First-principles data

cubic AlSc [Pm-3m, #221], bound B–vacancy pair, with the vacancy on the Sc site,, B with 4 Al and 3 Sc neighbors
functional: DFT-r2SCAN
minimum B-Al distance: 2.16 angstrom
minimum B-Sc distance: 2.69 angstrom
off-center displacement of B from the vacancy at the nearest ideal Sc site: 1.30 angstrom